First-principles data

ordered W₀.₅Mo₀.₅N(11-20) (P-6m2, no. 187), d_slab = 7.1 Å / DFT (PBEsol) / electron work function 4.52 eV
Al2 Co1 Ni1(100) (P2₁, no. 4), d_slab = 13.8 Å / DFT (PBE) / electron work function 4.55 eV